{"compound": "Zn replacing Al at the 180° (10-10) DW in wurtzite-phase AlN", "system": "inversion boundary IDB* with zigzag structure, defect with q = -1, periodic wall area 185 Å² per defect, wall moved without bending", "method": "r2SCAN on r2SCAN+rVV10 geometries", "remark": "not checked against measurements; uncorrected for its images' field, which can attract the wall", "barrier to the wall stepping through the defect in the more favourable direction [eV]": 5.639, "domain-wall step barrier through the defect, harder direction [eV]": 5.863, "overall barrier to wall passage through the defect, lower-barrier direction [eV]": 6.108, "overall barrier to wall passage through the defect, higher-barrier direction [eV]": 6.119}
{"compound": "Gd-doped 180° (010) domain wall (Gd on the Zr site) in the polar orthorhombic Pca2_1 phase of ZrO₂", "system": "no sign change of the tetragonal X_2⁻ mode, polar layers in register, net charge -1, defect at fractional position (0, 0, 0) of the nonpolar parent, wall area 54 Å² per defect, wall migration by the shift-inside path (O stays in its cation tetrahedron)", "method": "LDA on r2SCAN+rVV10 geometries", "remark": "not checked against measurements; the wall slides freely from some places; uncorrected for its images' field, which can attract the wall; may be far too low, as this method favours a form midway through the step", "barrier to the wall stepping through the defect in the more favourable direction [eV]": 0.028, "domain-wall step barrier through the defect, harder direction [eV]": 0.193}